First-principles data

gaseous AsOF2, name: difluorooxoarsenic by ωB97M-V without VV10//ωB97X-D3(BJ) → dipole moment 2.07 D
am-InGaZnO<sub>4</sub>, Zn atom (with a share of the trapped electrons; neighbours O at 1.96, 2.03 and 2.05 Å; nearest metal In at 2.67 Å; 1.94 Å from the defect) at an O vacancy holding one H (charge -1; as H on metal; the missing O was bonded to 1 In, 1 Ga and 1 Zn; nearest metals In at 1.8 Å, Zn at 1.9 Å, Ga at 2.1 Å, In at 2.7 Å and In at 3.5 Å) by LAK on r2SCAN geometries (remark: such values missed their lab check; a learned potential made the glass; it may ionize in a larger cell; metals trap two of the electrons, and in HSE06 such forms are almost never as stable as charge +1) → zinc-67 quadrupolar coupling C_Q 31.7 MHz, electric-field-gradient (EFG) asymmetry η 0.15
bare W(110) surface, Br atom (bonded to Hf, and to W of the surface; one of 2 alike) of intact adsorbed HfBr4, adsorbed at an areal density of 0.88/nm² by r2SCAN ΔSCF on r2SCAN+rVV10 geometries (remark: its lab check passed, but had no case like this; at best metastable, as a reacted form is lower) → Br 3d5/2 BE (vs. E<sub>F</sub>, one-point calibration to experiment) 69.22 eV
monoclinic HfO2 (P21/c), interstitial O, net spin 1 μB at charge +1 and 0 μB at charge 0 by r2SCAN (remark: one vibration describes it poorly; such values missed their lab check) → energy of the effective phonon mode at charge +1, 1D configuration coordinate for the +1/0 transition 22 meV, HR factor, q = 0, starting at the q = +1 geometry 49, energy of the effective phonon mode at charge 0, 1D configuration coordinate for the +1/0 transition 29 meV, emission bandwidth at 0 K for electron capture by a center of charge +1 0.40 eV